Simulation summary

Formula; Space group; Method; Hole mass (harmonic mean over directions) [m_e]
AlGa3N4; Amm2; N12; 0.733
Sc2SnSe2Te2; Imm2, orthorhombic; r2SCAN meta-GGA; 0.206